Task: estimate the PBE result for the (100) facet of GaIn2PAs2 (space group No. 119) (6.3-Å-thick slab).
Answer: mean distance to the closest neighbouring atom 2.547 Å, height difference between the highest and lowest nuclei in the film 4.771 Å and closest atom–atom distance 2.491 Å

Q: What does PBE give for the (110) surface of gamma-TiAl (space group P4/mmm) (8.0 Å film)?
A: The mean distance to the closest neighbouring atom is 2.787 Å, the height difference between the highest and lowest nuclei in the film is 5.963 Å and the closest atom–atom distance is 2.783 Å.

Task: estimate the PBE result for the (010) facet of Ga5As4Sb (space group No. 8) (6.2-Å-thick slab).
Answer: mean distance to the closest neighbouring atom 2.507 Å, height difference between the highest and lowest nuclei in the film 4.902 Å and closest atom–atom distance 2.467 Å

Task: estimate the PBEsol result for the (11-20) facet of Al2NP (space group No. 160) (5.2-Å-thick slab).
Answer: mean distance to the closest neighbouring atom 1.974 Å, height difference between the highest and lowest nuclei in the film 4.320 Å and closest atom–atom distance 1.816 Å

Task: estimate the PBEsol result for the (11-20) facet of Ga2AlPAs2 (space group No. 156) (4.0-Å-thick slab).
Answer: mean distance to the closest neighbouring atom 2.349 Å, height difference between the highest and lowest nuclei in the film 2.555 Å and closest atom–atom distance 2.296 Å

Task: estimate the PBEsol result for the (100) facet of hafnium zirconate (HfZrO4) (space group No. 4) (5.0-Å-thick slab).
Answer: mean distance to the closest neighbouring atom 1.999 Å, height difference between the highest and lowest nuclei in the film 4.190 Å and closest atom–atom distance 1.945 Å

Q: What does PBEsol give for the (10-11) facet of metallic silver (Ag) (space group No. 166) (12.3-Å-thick slab)?
A: The mean distance to the closest neighbouring atom is 2.830 Å, the height difference between the highest and lowest nuclei in the film is 10.71 Å and the closest atom–atom distance is 2.788 Å.

Task: estimate the PBE result for the (100) facet of niobium titanium oxide NbTiO4 (space group No. 65) (6.7-Å-thick slab).
Answer: mean distance to the closest neighbouring atom 1.911 Å, height difference between the highest and lowest nuclei in the film 6.259 Å and closest atom–atom distance 1.820 Å

Q: What does PBEsol give for the (010) surface of Mg4ZnO5 (space group Immm) (4.2 Å film)?
A: The mean distance to the closest neighbouring atom is 2.104 Å, the height difference between the highest and lowest nuclei in the film is 2.296 Å and the closest atom–atom distance is 2.099 Å.

Task: estimate the r2SCAN result for the (001) facet of silver tungsten oxide Ag4WO4 (space group No. 139) (4.8-Å-thick slab).
Answer: mean distance to the closest neighbouring atom 2.106 Å, height difference between the highest and lowest nuclei in the film 2.695 Å and closest atom–atom distance 1.882 Å

Task: estimate the PBE result for the (110) surface of rock-salt PbSe (space group Fm-3m) (8.8 Å film).
Answer: mean distance to the closest neighbouring atom 2.876 Å, height difference between the highest and lowest nuclei in the film 6.490 Å and closest atom–atom distance 2.870 Å

Q: What does PBEsol give for the (0001) surface of hcp Pd (space group P63/mmc) (9.1 Å film)?
A: The mean distance to the closest neighbouring atom is 2.725 Å, the height difference between the highest and lowest nuclei in the film is 6.816 Å and the closest atom–atom distance is 2.725 Å.